Simulation summary

Calculations on AlF adlayer on the Ir(100) surface (cell cross-section 1.19 nm^2) with optB88-vdW//rev-vdW-DF2 (remark: not checked against measurements) yield a mean adsorption energy per adsorbate at 13.4 per nm² (negative values mean binding) of -3.62 eV.
Calculations on Zn replacing Hf near the interface of an amorphous HfO$_{2}$ layer on amorphous InGa$_{3}$Zn$_{2}$O$_{8}$ (d = 2.5 Å from interface 2 (a-HfO$_{2}$ side), 6-coordinated by O, E$_{F}$ = E$_{V}$ of a-InGa$_{3}$Zn$_{2}$O$_{8}$, reservoirs hcp Zn and hcp Hf) with HISS (remark: one site in one model; includes a wider rearrangement of the stack; a hybrid's energy for a metal is a doubtful reference; not checked against measurements) yield a formation energy (q = +3) of 3.51 eV, a formation energy (q = +2) of 4.87 eV and a formation energy (q = +1) of 7.05 eV.
Calculations on C on O's site in MgO (space group Fm-3m) (net spin 1 μB at charge +5 and 0 μB at charge +4) with DD-r²SCAN (remark: it has rearranged away from the named sites; one charge is never the lowest (negative U); an unsure charge correction) yield a mass-weighted structural difference ΔQ = (Σ m$_{i}$ ΔR_i²)^½ between charge states +5 and +4 of 1.40 amu^½ Å and a ΔR$_{max}$ between charge states +5 and +4 of 0.14 Å.
With r²SCAN+rVV10, we obtain for the band of the C-C stretch of CH bonded to two C (mixed with the bend of CH bonded to two C and Ru; C-C stretch of CH bonded to two C and Ru; one mode per cell) at the reacting site before the step C5H5* + H* → CpH (earlier: CpH dissociates at a bond to H) on bare ruthenium (0001) substrate (supercell cross-section 1.0 nm²) a mean length of the bonds involved in the stretch of 1.445 Å, a bond-projected interatomic force constant in Cartesian coordinates of 23.9 eV/Å² and a weight of the assigned motion in the band of 44 %.